First-principles data

With HSE06, we obtain for tetragonal W-Pt-Cu compound WPt<sub>12</sub>Cu<sub>3</sub> [P4/mmm, #123] a bulk modulus of 253 GPa.
With PBEsol, we obtain for tetragonal Cs<sub>2</sub>NbSeCl<sub>5</sub> [I4mm, #107] a bulk modulus of 11 GPa.
Calculations on tetragonal Zr<sub>4</sub>TaNbSi<sub>4</sub> (zirconium tantalum niobium silicide) [P4/m, #83] with PBEsol yield a bulk modulus of 165 GPa.
Calculations on tetragonal Ti-Fe-Al compound TiFe<sub>2</sub>Al<sub>5</sub> [I4/mmm, #139] with EAM (force field) yield a bulk modulus of 85 GPa.
Calculations on tetragonal Hf-Ir compound HfIr<sub>8</sub> [I4/mmm, #139] with SevenNet-l3i5 (machine-learned potential) yield a bulk modulus of 304 GPa.
Calculations on monoclinic Zn<sub>2</sub>Si<sub>2</sub>PSb<sub>3</sub> [C2, #5] with PBEsol yield a bulk modulus of 64 GPa.
With PBEsol, we obtain for tetragonal Sc<sub>4</sub>In<sub>2</sub>O (scandium indium oxide) [I4/mmm, #139] a bulk modulus of 84 GPa.
With PBEsol, we obtain for Au4Ag3In2 [C2/m] a bulk modulus of 127 GPa.
With MACE-MPA-0 (machine-learned potential), we obtain for rhombohedral Rh-Ni compound Rh<sub>4</sub>Ni [R-3m, #166] a bulk modulus of 265 GPa.
With PBEsol, we obtain for tetragonal Cr-Mn-Pt compound CrMn<sub>2</sub>Pt [P4/mmm, #123] (remark: doubtful) a bulk modulus of 179 GPa.
With MACE-MPA-0 (machine-learned potential), we obtain for rhombohedral Sc<sub>2</sub>O<sub>3</sub> (scandium oxide) [R-3c, #167] a bulk modulus of 163 GPa. When Sc2O3 (Ia-3) is measured, the bulk modulus is 154 GPa.
Calculations on cubic Al<sub>4</sub>SbP<sub>3</sub> [P-43m, #215] with r2SCAN yield a bulk modulus of 79 GPa.